[AM05] MgCd2Sn2Te5 in I-4m2: heat of formation = -0.30 eV/atom
[SevenNet-l3i5 (machine-learned potential)] CsNdO2 in R-3m: heat of formation = -2.52 eV/atom
[PBEsol+D3] MgPb3O4 in P-43m: heat of formation = -1.34 eV/atom
[r2SCAN meta-GGA] Au4ZnGe2 in P4/mmm: heat of formation = 0.08 eV/atom
[HSE06 hybrid DFT] Cs3K2AgSb2 in R-3m: heat of formation = -0.47 eV/atom
[OFR2] Ca2AgSn in Fm-3m: heat of formation = -0.53 eV/atom
[BLYP] Cs2MnCl4Br2 in I4/mmm: heat of formation = -1.72 eV/atom
[SevenNet-l3i5 (machine-learned potential)] MgZn2O3 in Cmc21: heat of formation = -1.84 eV/atom
[DFT-LDA] YTiSe in P4/nmm (remark: doubtful: it includes the strain energy of another functional's geometry): heat of formation = -1.03 eV/atom
[PET-OMat-S (machine-learned potential)] TiAg3 in P63/mmc: heat of formation = 0.12 eV/atom
[GGA-PBEsol] HfTaMg2 in P4/mmm: heat of formation = 0.33 eV/atom
[RPA@r2SCAN] Ta2Cr3Mn in R-3m: heat of formation = -0.15 eV/atom